Calculated properties

Compound	Symmetry	System	Theory	Remark	E_form [eV]
NbW2MoCo8	P-4m2	neutral Co vacancy (site 1 of 2), 24-atom cell, from the pure elements	r2SCAN+rVV10	doubtful: it includes the strain energy of another functional's geometry	2.00